{"formula": "gaseous SiF3(py)", "case": "name: trifluoro(pyridine)silicon", "xc": "ωB97M-V//ωB97X-D3(BJ)", "remark": "not checked against measurements", "adiabatic ionization energy [eV]": 5.79}
{"formula": "gaseous MoO2Cl(SMe2)", "case": "name: chloro(dimethyl sulfide)dioxomolybdenum", "xc": "ωB97M-V//ωB97X-D3(BJ)", "remark": "not checked against measurements", "adiabatic ionization energy [eV]": 7.39}
{"formula": "gaseous NiFCl", "case": "name: chlorofluoronickel", "xc": "ωB97M-V//ωB97X-D3(BJ)", "remark": "not checked against measurements; a ground state's spin is unsure", "adiabatic ionization energy [eV]": 11.69}
{"formula": "gaseous CH3N(CH)CH3", "xc": "ωB97M-V//ωB97X-D3(BJ)", "remark": "not checked against measurements", "adiabatic ionization energy [eV]": 7.53}